DFT results

RbAlF4 (P4/mmm)
functional: PET-MAD-S 1.6 (machine-learned potential)
lowest optical phonon at the zone centre (negative if imaginary): 84.81 cm⁻¹

NiRh4Al5 (P4/m)
functional: DFT-PBEsol
lowest optical phonon at the zone centre (negative if imaginary): 123.6 cm⁻¹

LiZn2GaS4 (I-42m), at 5 GPa
functional: DFT (r2SCAN)
lowest optical phonon at the zone centre (negative if imaginary): 99.63 cm⁻¹
mean electronic relative permittivity: 5.088
long-wavelength refractive index (mean over directions): 2.256
birefringence (extraordinary less ordinary index): 0.022

HfZr2 (P6/mmm)
functional: DFT-PBEsol
lowest optical phonon at the zone centre (negative if imaginary): 90.33 cm⁻¹

KNbSe3 (R-3)
functional: DFT (r2SCAN)
lowest optical phonon at the zone centre (negative if imaginary): 50.54 cm⁻¹
mean electronic relative permittivity: 8.316
long-wavelength refractive index (mean over directions): 2.884

Mg3N2 (P6_3/mmc), -2.25% biaxial strain in the (0001) plane, other dimensions held
functional: hybrid DFT (HSE06)
lowest optical phonon at the zone centre (negative if imaginary): 141.7 cm⁻¹

LiHgBr3 (C2/m), +1% biaxial strain in the (001) plane
functional: r2SCAN+D3(BJ)
lowest optical phonon at the zone centre (negative if imaginary): 12.01 cm⁻¹

CrB-type NbB (Cmcm)
functional: PET-OMAD-S (machine-learned potential)
lowest optical phonon at the zone centre (negative if imaginary): 198.7 cm⁻¹